Calculated properties

| Crystal | Symmetry | System | Method | Remark | Result | measured |
|---|---|---|---|---|---|---|
| Cs$_{2}$AgYBr$_{6}$ | Fm$\bar{3}$m | neutral Br vacancy defect, relative to the pure elements, supercell of 30 atoms | r2SCAN+rVV10 | doubtful: it includes the strain energy of another functional's geometry | formation energy 3.84 eV | - |
| vanadium dioxide (VO$_{2}$) | - | (100)-oriented slab, thickness of about 11 Å, with substitution of the outermost O by Se | vdW-DF-C09 | - | magnetic moment 0.34 μB per atom | - |
| α-quartz-type beryllium fluoride | - | (0001) surface plane, t$_{film}$ = 7.0 Å | DFT (LDA) | doubtful: it includes the strain energy of another functional's geometry | surface energy 1.36 J/m² | - |
| HInO$_{2}$ | Pmn2$_{1}$ | (100) surface plane, t$_{film}$ = 10.0 Å | r2SCAN+rVV10 | - | ionization energy 6.73 eV | - |
| MoAl$_{12}$ | Im$\bar{3}$ | neutral B at an interstitial site, 26-site supercell, μ_Mo at the Mo-rich limit | RPBE | doubtful: it includes the strain energy of another functional's geometry | formation energy 0.97 eV | - |
| TaMoCo4 | F-43m | neutral Co-on-Mo antisite, 24-atom cell, from the pure elements | DFT-PBE | doubtful: it includes the strain energy of another functional's geometry | formation energy -0.07 eV | - |
| Sr$_{3}$Nb$_{2}$TiO$_{9}$ | P$\bar{3}$m1 | neutral Nb vacancy defect, periodic cell with 30 atoms | DFT-PBEsol | - | density of states within about 0.4 eV of the Fermi level 0.201 states/eV per atom | - |
| IrCoSi$_{2}$ | - | (001)-oriented slab, thickness of about 9 Å, with substitution of the outermost Ir by Pt | PBE+SOC | - | density of states within about 0.2 eV of the Fermi level 0.425 states/eV per atom | - |
| KNaPdH$_{4}$ | I$\bar{4}$m2 | - | DFT-PBE | doubtful: it includes the strain energy of another functional's geometry | energy of mixing from Na2PdH4 and K2PdH4 in the I4/mmm structure 27.25 meV/atom | - |
| Ba2N | R-3m | (10-11) surface, 6.7 Å film | r2SCAN+D3(BJ) | doubtful: it includes the strain energy of another functional's geometry | surface energy 0.34 J/m² | - |
| rock-salt indium monotelluride | - | (001) surface plane, t$_{film}$ = 6.3 Å | DFT-PBE | - | surface energy 0.10 J/m² | - |
| GeSi$_{2}$ | C2/m | (001) surface plane, d$_{slab}$ = 10.1 Å, hydrogen termination | HSE06@PBE | - | electron affinity 3.33 eV | - |
| CdGa$_{2}$ | P$\bar{3}$m1 | - | DFT-PBE | doubtful | density of states within about 0.4 eV of the Fermi level 0.344 states/eV per atom | - |
| scheelite-type CaMoO4 | I41/a | (001) surface, 11.6 Å film | DFT-PBE | - | surface energy 0.38 J/m² | - |
| rhombohedral graphite (carbon) | - | substitutional B impurity, 12.5% B-doped | DFT (r2SCAN) | - | calculated widest gap near the Fermi level 0.736 eV; calculated gap between filled and empty levels 0.000 eV | undoped C (diamond): band gap = 5.5 eV (indirect, CVD diamond, EELS) |
| NaN3 | C2/m | - | DFT-PBEsol | - | volume 14.4 Å³ per atom | - |